DFT results

When the reaction B-N + NH3 → B-NH2 + H-N of one molecule with one B-N bond in SiBCN (amorphous, 8 at% H, model formula Si<sub>28</sub>B<sub>24</sub>N<sub>54</sub>C<sub>8</sub>H<sub>10</sub>) (for a typical B–N bond of 1.44 Å, with 2 N and 1 C neighbors on the attacked B and 2 B and 1 Si on the leaving N, whose other bonds make angles of 98° and 129° with this bond) is calculated with PBE0-D3(BJ) on r2SCAN+rVV10 geometries (remark: the glass is a bond-switching model; this glass's gap and easiest reactions may be those of defects; the attacked bond doesn't fully break), the computed transition-state band gap at Γ is 4.50 eV and the computed Γ-point band gap of the product supercell is 4.42 eV.
We ran PBE0-D3(BJ) on r2SCAN+rVV10 geometries on the reaction Si-O + H2O → Si-OH + H-O of one molecule with one Si-O bond in amorphous MgSiO3 (at one 1.71 Å bond picked for a low product, with the attacked Si bonded to 4 O, and the leaving O to 2 Si and 1 Mg at angles of 112° and 112° to the bond) (remark: a learned potential made the glass) and found that its computed E<sub>g</sub> (Γ point, unreacted cell without the molecule) is 5.90 eV, its computed E<sub>g</sub> (supercell, Γ, pre-reaction complex) is 5.84 eV, its computed transition-state band gap at Γ is 5.95 eV and its computed Γ-point band gap of the product supercell is 6.27 eV.
We ran PBE0-D3(BJ) on r2SCAN+rVV10 geometries on the reaction In-O + H2O → In-OH + H-O of one molecule with one In-O bond in amorphous InGaZnO4 (at one 2.12 Å bond picked for a low transition state, with the attacked In bonded to 6 O, and the leaving O to 1 Zn and 2 In at angles of 116° and 138° to the bond) (remark: a learned potential made the glass; the attacked bond doesn't fully break) and found that its computed transition-state band gap at Γ is 3.36 eV and its computed Γ-point band gap of the product supercell is 3.27 eV.
We ran PBE0-D3(BJ) on r2SCAN+rVV10 geometries on the reaction Si-C + H2O → Si-OH + H-C of one molecule with one Si-C bond in hydrogen-free silicon oxycarbide glass with 9 atomic percent carbon (simulated as Si<sub>42</sub>C<sub>10</sub>O<sub>64</sub>) (attack at Si with 3 O and 1 C nearest neighbors, breaking a typical 1.89 Å bond to C, which has 4 Si neighbors and bond angles of 107°, 114° and 117° with that bond) (remark: the glass is a bond-switching model) and found that its computed E<sub>g</sub> (Γ point, unreacted cell without the molecule) is 7.16 eV, its computed E<sub>g</sub> (supercell, Γ, pre-reaction complex) is 7.17 eV, its computed transition-state band gap at Γ is 7.22 eV and its computed Γ-point band gap of the product supercell is 7.25 eV.
We ran PBE0-D3(BJ) on r2SCAN+rVV10 geometries on the reaction Si-O + HBr → Si-Br + H-O of one molecule with one Si-O bond in P-doped silica glass (PSG, atomic P/Si = 1/8, Si<sub>32</sub>P<sub>4</sub>O<sub>74</sub> supercell) (for one representative 1.62 Å Si–O bond, attacked Si coordinated by 4 O, leaving O by 2 Si, Si–O–Si angle 148°) (remark: the glass is a bond-switching model) and found that its computed E<sub>g</sub> (Γ point, unreacted cell without the molecule) is 7.79 eV, its computed E<sub>g</sub> (supercell, Γ, pre-reaction complex) is 7.28 eV, its computed transition-state band gap at Γ is 6.57 eV and its computed Γ-point band gap of the product supercell is 7.29 eV.
We ran PBE0-D3(BJ) on r2SCAN+rVV10 geometries on the reaction Ti-O + NH3 → Ti-NH2 + H-O of one molecule with one Ti-O bond in a-TiO<sub>2</sub> (for cleavage of one 1.78 Å bond selected for a low transition-state energy, where the attacked Ti has 5 O neighbors and the departing O has 2 Ti neighbors, with an Ti–O–Ti angle of 131°) (remark: a learned potential made the glass) and found that its computed E<sub>g</sub> (Γ point, unreacted cell without the molecule) is 4.96 eV and its computed E<sub>g</sub> (supercell, Γ, pre-reaction complex) is 4.94 eV.
We ran PBE0-D3(BJ) on r2SCAN+rVV10 geometries on the reaction Si-H + NH3 → Si-NH2 + H2 of one molecule with one Si-H bond in amorphous SiCN:H with a hydrogen content of 39 at.% (simulation cell Si<sub>36</sub>N<sub>22</sub>C<sub>28</sub>H<sub>54</sub>) (one site selected as typical, initial bond length 1.49 Å, attacked Si linked to 2 H and 2 C, leaving-group H to 1 Si) (remark: the glass is a bond-switching model) and found that its computed E<sub>g</sub> (Γ point, unreacted cell without the molecule) is 5.46 eV, its computed E<sub>g</sub> (supercell, Γ, pre-reaction complex) is 5.44 eV, its computed transition-state band gap at Γ is 5.19 eV and its computed Γ-point band gap of the product supercell is 5.46 eV.
We ran PBE0-D3(BJ) on r2SCAN+rVV10 geometries on the reaction Hf-O + HBr → Hf-Br + H-O of one molecule with one Hf-O bond in a-HfO<sub>2</sub> (at one representative 2.26 Å Hf–O bond, attacked Hf coordinated by 7 O, leaving O by 4 Hf at 103°, 114° and 137° to that bond) (remark: a learned potential made the glass; the molecule falls apart with no barrier) and found that its computed Γ-point band gap of the product supercell is 5.67 eV.
We ran PBE0-D3(BJ) on r2SCAN+rVV10 geometries on the reaction Si-N + NH3 → Si-NH2 + H-N of one molecule with one Si-N bond in a-Si<sub>2</sub>N<sub>2</sub>O (single representative site, d(Si–N) = 1.69 Å, attacked Si coordination: 1 O + 3 N, leaving N coordination: 3 Si, ∠Si–N–Si = 90° and 156° to the breaking bond) (remark: a learned potential made the glass; the attacked bond doesn't fully break; a higher saddle may lie on the way) and found that its computed transition-state band gap at Γ is 5.04 eV.
When the reaction Si-N + H2O → Si-OH + H-N of one molecule with one Si-N bond in silicon-rich amorphous SiN:H containing 13 at.% hydrogen (modeled as Si<sub>52</sub>N<sub>56</sub>H<sub>16</sub>) (at one 1.73 Å bond picked as typical, with the attacked Si bonded to 1 H, 2 N and 1 Si, and the leaving N to 3 Si at angles of 108° and 127° to the bond) is calculated with PBE0-D3(BJ) on r2SCAN+rVV10 geometries (remark: the glass is a bond-switching model), the computed E<sub>g</sub> (Γ point, unreacted cell without the molecule) is 3.99 eV and the computed E<sub>g</sub> (supercell, Γ, pre-reaction complex) is 3.97 eV.
We ran PBE0-D3(BJ) on r2SCAN+rVV10 geometries on the reaction P=O + H2O → P(OH)-OH of one molecule with one P=O bond in borophosphosilicate glass with three B and two P to 14 Si (modelled as Si28B6P4O75) (at one 1.45 Å bond picked as typical, with the attacked P bonded to O at 1.45, O at 1.56, O at 1.57 and O at 1.61 Å, and the double bond's O to 1 P) (remark: the glass is a bond-switching model) and found that its computed E<sub>g</sub> (Γ point, unreacted cell without the molecule) is 7.78 eV, its computed E<sub>g</sub> (supercell, Γ, pre-reaction complex) is 7.52 eV, its computed transition-state band gap at Γ is 7.42 eV and its computed Γ-point band gap of the product supercell is 7.68 eV.
When the reaction Al-O + NH3 → Al-NH2 + H-O of one molecule with one Al-O bond in amorphous Zr2Al2O7 (at one 1.78 Å bond picked as typical, with the attacked Al bonded to 5 O, and the leaving O to 2 Al and 1 Zr at angles of 95° and 136° to the bond) is calculated with PBE0-D3(BJ) on r2SCAN+rVV10 geometries (remark: a learned potential made the glass), the computed E<sub>g</sub> (Γ point, unreacted cell without the molecule) is 6.10 eV and the computed E<sub>g</sub> (supercell, Γ, pre-reaction complex) is 6.04 eV.
We ran r2SCAN+rVV10 on the reaction Si-F + HBr → Si-Br + HF of one molecule with one Si-F bond in fluorinated silicate glass (SiOF) containing 7 at.% F (Si<sub>36</sub>F<sub>8</sub>O<sub>68</sub> cell) (at one typical bond of length 1.58 Å, where the Si under attack is bound to F at 1.58 Å and three O at 1.60, 1.60 and 1.63 Å, and the departing F to 1 Si) (remark: the glass is a bond-switching model) and found that its computed E<sub>g</sub> (Γ point, unreacted cell without the molecule) is 6.42 eV, its computed E<sub>g</sub> (supercell, Γ, pre-reaction complex) is 5.38 eV, its computed transition-state band gap at Γ is 5.48 eV and its computed Γ-point band gap of the product supercell is 5.79 eV.
When the reaction Si-N + HBr → Si-Br + H-N of one molecule with one Si-N bond in SiN:H (amorphous, H content 20 at.%, model Si<sub>44</sub>N<sub>62</sub>H<sub>26</sub>) (at one 1.79 Å bond picked for a low transition state, with the attacked Si bonded to 1 H and 3 N, and the leaving N to 1 H and 2 Si at angles of 119° and 126° to the bond) is calculated with PBE0-D3(BJ) on r2SCAN+rVV10 geometries (remark: the glass is a bond-switching model; the molecule falls apart with no barrier; the attacked bond doesn't fully break), the computed Γ-point band gap of the product supercell is 5.81 eV.
When the reaction Si-O + H2O → Si-OH + H-O of one molecule with one Si-O bond in a-Hf<sub>2</sub>Si<sub>2</sub>O<sub>5</sub>N<sub>2</sub> (one representative site, d(Si–O) = 1.59 Å, ∠Si–O–Si = 171°, attacked Si bound to 3 O + 1 N, leaving O to 2 Si) is calculated with r2SCAN+rVV10 (remark: a learned potential made the glass; the highest of 2 saddles; the attacked bond doesn't fully break; a higher saddle may lie on the way), the computed transition-state band gap at Γ is 3.19 eV.
We ran PBE0-D3(BJ) on r2SCAN+rVV10 geometries on the reaction Ta-O + H2O → Ta-OH + H-O of one molecule with one Ta-O bond in amorphous Ta2O5 (at one 2.06 Å bond picked for a low transition state, with the attacked Ta bonded to 5 O, and the leaving O to 2 Ta at an angle of 139° to the bond) (remark: a learned potential made the glass; the attacked bond doesn't fully break) and found that its computed transition-state band gap at Γ is 5.52 eV and its computed Γ-point band gap of the product supercell is 5.47 eV.